Formula & Space group & Case & Functional & Remark & Result \\
\hline
amorphous Ga-Zn oxide (Ga:Zn = 2:1) & - & O atom (bonded to 4 Ga; to 3 Ga without the defect; 2.56 Å from the defect) at interstitial H (charge -1; as a hydroxyl; nearest metals Ga at 2.5 Å, Ga at 2.5 Å, Zn at 2.9 Å, Ga at 3.0 Å and Ga at 3.2 Å) & r2SCAN & not checked against measurements; a learned potential made the glass; metals trap two of the electrons, and in HSE06 such forms are almost never as stable as charge +1; includes a lasting rearrangement of the glass; without the cell's charged background, about 0.2 eV higher per unit of positive charge; with the core hole its sign may differ & O 1s binding energy shift without final-state effects, relative to the O average in the defect-free film 0.22 eV; change in the atom's initial-state O 1s binding energy on introducing the defect -0.22 eV \\
GaInO₄Zn & No. 160 & lithium-for-zinc substitution (LiZn), μ_i = μ_i(pure element) for every species & r2SCAN with HSE06 band edges & not checked against measurements & formation energy for E_F in the middle of the band gap 0.75 eV; defect charge state q (E_F at midgap) -1 e \\
gaseous GeCl3 & - & - & ωB97M-V//ωB97X-D3(BJ) & - & ground-state spin multiplicity (2S+1) 2 \\
amorphous In-Ga oxide (In:Ga = 3:1) & - & In atom (bonded to 6 O; to 5 O without the defect; 2.81 Å from the defect) at interstitial H (charge +1; as a hydroxyl; nearest metals In at 2.6 Å, In at 2.7 Å, In at 2.8 Å, In at 2.9 Å and In at 3.0 Å) & r2SCAN & not checked against measurements; a learned potential made the glass; includes a lasting rearrangement of the glass; without the cell's charged background, about 0.2 eV higher per unit of positive charge; with the core hole its sign may differ & In 1s binding energy shift without final-state effects, relative to the In average in the defect-free film -0.13 eV; change in the atom's initial-state In 1s binding energy on introducing the defect -0.04 eV \\
aqueous reaction H2SO4 + Zn(OH)(OZn(OH)(H2O)2)(H2O)2 → Zn(OH)(OS(O)2(OH))(H2O)2 + Zn(OH)2(H2O)2 & - & non-ionized species at 1 mol·L⁻¹ in pure water, solvent not modeled explicitly & r2SCAN-D4/SMD//B3LYP-D4 & checked against only a few measurements & Gibbs free energy of reaction at 25 °C -66.7 kJ mol⁻¹ \\
gaseous Ta(acac)(OMe)4 & - & from the crystal with space group Pbca, 8 formula units per primitive cell & rev-vdW-DF2 & - & electric dipole moment 4.75 D; mean Ta–O bond distance 1.995 Å \\
inward hopping of O at the Si termination of TaSi₂(10-12) & - & 1.0 O/nm², most stable site at depth ≤ 2.15 Å → most stable site at 2.15–4.3 Å depth & rev-vdW-DF2 + harmonic transition-state theory & not checked against measurements & log10 k (k in s⁻¹) at 200 °C 4.3; log10 k (k in s⁻¹) at 300 °C 5.8; log10 k (k in s⁻¹) at 400 °C 6.8 \\
threefold-coordinated C atom with one dangling bond and three Si neighbours, near the interface between Al₂O₃ and 4H-SiC(0001) & - & 1.0 Å into the 4H-SiC from interface 2, the C face, (000-1), of 4H-SiC against Al2O3, total charge +1, reaction: C-H → bare C + H in a nearby bond & HSE06 & one path at one site in one model; this method missed its lab check & energy of the initial state relative to the neutral passivated site alone and a hole at the valence edge of 4H-SiC -0.09 eV; energy of the transition state relative to the neutral passivated site alone and a hole at the valence edge of 4H-SiC 2.73 eV \\
In₂O₃ with an amorphous structure & - & O atom (bonded to 4 In; 2.72 Å from the defect) at an O vacancy (charge +2; the missing O was bonded to 4 In; nearest metals In at 2.1 Å, In at 2.2 Å, In at 2.9 Å, In at 3.0 Å and In at 3.9 Å) & LAK on r2SCAN geometries & such values missed their lab check; a learned potential made the glass & ¹⁷O C_Q 1.27 MHz \\
solid In(iPr-guan)2(NMe2) & - & molecular crystal, sp. gr. P21/c, Z(primitive) = 4, assumed isotypic with the Ga analogue & r2SCAN+rVV10//rev-vdW-DF2 & the same calculation in rev-vdW-DF2 missed its lab check on differences between like compounds & static sublimation energy without vibrational contributions 138.3 kJ mol⁻¹; sublimation enthalpy at 298 K, estimated as the static lattice energy magnitude minus 2RT 133.4 kJ mol⁻¹ \\
Ca–W pair (neutral atoms, isolated) & - & lowest-energy electronic solution found, head-on encounter, energy as E_CM & scalar-relativistic CCSD(T) & not checked against measurements; lacks spin-orbit coupling, which matters here; less sure, as one determinant describes the pair poorly & internuclear separation at closest approach for E = 3 eV 1.914 Å \\
pristine W(110) & - & reaction MoOCl4 → MoOCl3* + Cl* at a full inhibitor layer of acetic acid (bound by AcOH → C2H3O2* + ½ H2; 7.4 per nm²), less one molecule per cell,, 1.48 nm² periodic slab, gas held at 10 Pa & transition-state theory on optB88-vdW//r2SCAN+rVV10 & not checked against measurements; a product has no bond to the surface, and might desorb; each molecule is taken to wait as the bound ion; the adsorbed precursor is ionized, so this holds only at about one per cell; the inhibitors move aside, over an unknown barrier; the product can fall back, so it assumes a further step that takes 1 s; the top may be a constrained point on the way into the layer; with estimated vibrations & lg(r_net / s⁻¹) per site, competing pathways excluded, T = 250 °C -7.6; lg(r_net / s⁻¹) per site, competing pathways excluded, T = 400 °C -6.2; lg(r_net / s⁻¹) per site, competing pathways excluded, T = 550 °C -5.5 \\
clean C54-TiSi₂(001) surface & - & reaction [C5H4N]* + MoO2Cl2 → Cl* + [C5H4N]MoO2Cl* at a full inhibitor layer of pyridine (bound by pyridine → C5H4N* + H*; 3.8 per nm²), simulation cell cross-section 1.57 nm² & r2SCAN+rVV10 & not checked against measurements; from a constrained structure, not a true saddle; the adsorbed precursor is ionized, so this holds only at about one per cell; the slab has a lower form & activation barrier from the adsorbed state 1.18 eV \\
H-containing amorphous SiBCN (8 at.% H, simulated as Si₂₈B₂₄N₅₄C₈H₁₀) & - & reaction Si-N + H2O → Si-OH + H-N of one molecule with one Si-N bond, at one 1.74 Å bond picked as typical, with the attacked Si bonded to 4 N, and the leaving N to 1 B and 2 Si at angles of 116° and 121° to the bond, in the product & r2SCAN+rVV10 & the glass is a bond-switching model; other bonds change too; the attacked bond doesn't fully break & Bader charge on the attacked Si atom 3.13 e; leaving N Bader charge -2.08 e; Bader charge on the O atom of the molecule -1.45 e; net Bader charge on the transferring H 0.49 e \\
OSG network (SiCOH) of composition Si₂₇C₁₈O₄₅H₅₄ with 1.5 silicon atoms per CH3 group & - & reaction Si-CH3 + H2S → Si-SH + CH4 of one molecule with one Si-CH3 bond, single typical site: bond length 1.83 Å, Si under attack with 3 O and 1 C neighbors, departing C with 3 H and 1 Si neighbors and angles to the bond of 109°, 110° and 113° & r2SCAN+rVV10 & the glass is a bond-switching model; other bonds change too & ZPE(TS) − ZPE(free gas) − ZPE(empty glass) 0.01 eV \\
otherwise H-covered Si(001)-(2×1) with SB steps (rebonded) & - & reaction Si2H6(g) → Si2H5* + H* (dissociative adsorption) at the two atoms of the upper terrace's last dimer (bare Si and bare Si), periodic surface cell, 4.73 nm² & transition-state theory on rev-vdW-DF2//r2SCAN+rVV10 & r2SCAN+rVV10 missed its lab check on barriers; a bare dimer is flat rather than buckled in some state & log10 k (s⁻¹) for barrier crossing from the adsorbed state, 800 °C 10.3; log10 k (s⁻¹) for barrier crossing from the adsorbed state, 1000 °C 10.5 \\
o-Hf₀.₅Zr₀.₅O₂ layer with a TiN(111) electrode on each side & - & model's 70 O atoms bonded to two Hf and two Zr in the orthorhombic Hf0.5Zr0.5O2 in a stack & PBEsol on r2SCAN geometries & atoms' shifts narrowly missed their lab check; one small model of the interface; the stack's own moments are left out; the shift's zero is unsure by a few tenths of an eV & mean initial-state O 1s binding-energy shift (relative to the mean line 3 to 5.5 Å from the metal in the orthorhombic Hf0.5Zr0.5O2) 0.07 eV; lowest initial-state O 1s binding-energy shift (relative to the mean line 3 to 5.5 Å from the metal in the orthorhombic Hf0.5Zr0.5O2) -0.22 eV; highest initial-state O 1s binding-energy shift (relative to the mean line 3 to 5.5 Å from the metal in the orthorhombic Hf0.5Zr0.5O2) 0.47 eV \\
a-In–Ga–Zn–O with cation ratio In:Ga:Zn = 2:1:1 & - & O atom (neighbours Zn at 2.00 Å (which has 3 O), In at 2.06 Å (5 O), In at 2.11 Å (5 O); 2.92 Å from the defect) at an O vacancy (charge 0; the missing O was bonded to 3 In and 1 Zn; nearest metals Zn at 1.8 Å, In at 1.9 Å, In at 2.1 Å, In at 2.2 Å and In at 3.6 Å) & r2SCAN & such values missed their lab check; a learned potential made the glass; includes a lasting rearrangement of the glass & ¹⁷O C_Q 3.39 MHz; EFG asymmetry parameter η 0.43 \\
perovskite SrHfO3 with 1 Mg for Hf and 2 Nb for Hf in 8 formula units & - & lowest arrangement found, stress-free, space group P-1, pseudocubic axes a ≤ b ≤ c & r2SCAN+rVV10 & not checked against measurements & lattice parameter along the a axis 4.040 Å; cell parameter along the b axis 4.041 Å; lattice parameter c 4.048 Å; volume per formula unit 66.10 Å³; mean interoctahedral B–X–B bond angle 159.9 degrees; max(abs(α − 90°), abs(β − 90°), abs(γ − 90°)) 0.1 degrees \\
rock-salt YBi & Fm-3m & - & RPBE + Boltzmann transport with electron-phonon scattering & the same calculation in r2SCAN missed its lab check; without dispersion, so weakly bound layers or chains may lie too far apart & electron-phonon resistivity ρ_e-ph at T = 295 K 26.3 μΩ cm; EMFP at 295 K (ρλ product / phonon-limited resistivity) 24.6 nm \\
monoclinic HfO₂ & - & manganese-for-hafnium substitution (MnHf), q = 0, S = 3/2, approximately C1 symmetry & HSE06 & - & total net spin on hafnium atoms 0.02 electrons; total net spin on manganese atoms 3.10 electrons; total net spin on oxygen atoms -0.12 electrons \\
aqueous conversion of [AgI2(H2O)]⁻ (trigonal planar, singlet) to [AgI2]⁻ (linear, singlet) & - & water gained or lost referenced to the liquid & ωB97M-V/SMD//B3LYP-D4 with 12 explicit outer waters and a learned potential's vibrations & not checked against measurements; unsure by about 10 kJ/mol & standard-state Gibbs free energy change (25 °C) 9.0 kJ mol⁻¹ \\
Pca2_1 ZrO₂ (010) slab in vacuum (6 cation layers) & - & polar c axis, +3% in-plane biaxial strain, unpassivated & r2SCAN+rVV10 & not checked against measurements; it may have no barrier to the lower form; only metastable; the k-mesh can miss a band edge & mean electron affinity χ of the two faces, referenced to the bulk conduction band minimum 3.61 eV \\
the product complex of the gas-phase ligand exchange WCl5 + AlI3 → WCl4I + AlClI2 & - & doublet & ωB97X-D3(BJ) & - & separation of the aluminum and chlorine atoms between which the reaction forms a bond 2.24 Å; MBO(Al–Cl) for the bond formed during the reaction 0.73 \\
gas-phase reaction [Zr(OH)4]2 → 2 Zr(OH)4 & - & - & a collision-limit estimate on r2SCAN-D4//PBE0-D3(BJ) & not checked against measurements & log10(k∞,max/s⁻¹) at 200 °C 6.7; log10(k∞,max/s⁻¹) at 300 °C 9.3; log10(k∞,max/s⁻¹) at 400 °C 11.2 \\
amorphous In-Ga-Zn oxide (In:Ga:Zn = 1:1:2) & - & O atom (neighbours Zn at 1.92 Å (which has 4 O), Zn at 2.01 Å (3 O), Zn at 2.07 Å (4 O), Zn at 2.14 Å (4 O); 2.5 Å from the defect) at an O vacancy holding one H (charge +1; as H on metal; the missing O was bonded to 1 In and 3 Zn; nearest metals Zn at 1.8 Å, In at 2.1 Å, Zn at 2.3 Å, Zn at 2.5 Å and Zn at 3.6 Å) & LAK on r2SCAN geometries & such values missed their lab check; a learned potential made the glass; the sign means little, as η is near 1 & ¹⁷O C_Q 1.68 MHz; EFG asymmetry parameter η 0.95 \\
trifluoroacetylacetone (enol) adsorbed on amorphous SiO2 with 4.1 OH per nm² & - & molecularly adsorbed at 0.69 per nm² & rev-vdW-DF2//r2SCAN+rVV10 & the same calculation in r2SCAN+rVV10 missed its lab check; one small patch, and a learned potential made the glass; the surface is metastable, as it has a lower form & adsorption energy, negative when adsorption is favourable -0.91 eV \\
AlCl₃(ads) on Rh(111) & - & - & RPBE//rev-vdW-DF2 & the same calculation in rev-vdW-DF2 missed its lab check; some starts fell apart, so it may be short-lived & surface binding energy of the adsorbate, E_b (negative if bound) -0.93 eV; energy of formation from Al(s), HCl(g) and H₂(g) -3.82 eV \\
C–Ba pair (neutral atoms, isolated) & - & different orbitals for different spins, lowest state found & scalar-relativistic r2SCAN & - & excess of α over β electrons at an interatomic distance of 0.45 Å 0.00; excess of α over β electrons at an interatomic distance of 0.5 Å 0.00; excess of α over β electrons at an interatomic distance of 0.6 Å 2; excess of α over β electrons at an interatomic distance of 0.7 Å 0.00; excess of α over β electrons at an interatomic distance of 0.8 Å 0.00; excess of α over β electrons at an interatomic distance of 0.9 Å 0.00 \\
MgO & Fm-3m & B on Mg's site next to interstitial H, charge +2, Cs symmetry, atom: the defect's H, with 1 O as neighbours & r2SCAN & - & highest local vibrational mode (LVM) frequency with only this atom allowed to move 3448 cm^-1; Einstein wavenumber along the intermediate principal axis (all other atoms fixed) 915 cm^-1; Einstein-oscillator wavenumber ν̃_E for one atom vibrating along its axis of smallest force constant in an otherwise rigid lattice 683 cm^-1 \\
amorphous In-Ga-Zn oxide (In:Ga:Zn = 3:1:1) & - & O atom (bonded to 2 In, 1 Ga and 1 Zn; 2.22 Å from the defect) at an O vacancy holding one H (charge -1; as H on metal; the missing O was bonded to 2 In and 2 Zn; nearest metals Ga at 1.6 Å, In at 1.6 Å, Zn at 2.1 Å, Ga at 3.2 Å and Zn at 3.4 Å) & r2SCAN & not checked against measurements; a learned potential made the glass; it may ionize in a larger cell; metals trap two of the electrons, and in HSE06 such forms are almost never as stable as charge +1; without the cell's charged background, about 0.2 eV higher per unit of positive charge; with the core hole its sign may differ & O 1s binding energy shift without final-state effects, relative to the O average in the defect-free film 0.41 eV; change in the atom's initial-state O 1s binding energy on introducing the defect 0.01 eV \\
fluorinated m-ZrO₂(-111) with 18.0 F/nm² & - & reaction ZrCl* + F* + HCl(g) → ZrCl2* + HF(g) at a top Zr atom (originally bonded to already come out onto the surface, 6.4 Å from its site, and has 6 F), on a reconstructed surface, cell area 1.33 nm² & RPBE//r2SCAN+rVV10 & not checked against measurements; the surface has many rebuilt forms, and lower ones may exist; the surface is metastable, as it has a lower form & reaction energy of the ligand's uptake 0.33 eV \\